| compound | method | remark | double donor level (+1/+2) above Ev [eV] | double donor level (+1/+2) below Ec [eV] | defect level ε(+2/+1) with respect to the vacuum level [eV] | donor level (0/+1) above Ev [eV] | donor level (0/+1) below Ec [eV] | defect level ε(+1/0) with respect to the vacuum level [eV] |
|---|---|---|---|---|---|---|---|---|
| a vacancy of Se in free-standing monolayer InSe | rev-vdW-DF2 | such values missed their lab check | -0.40 | 1.86 | -6.56 | 0.01 | 1.45 | -6.15 |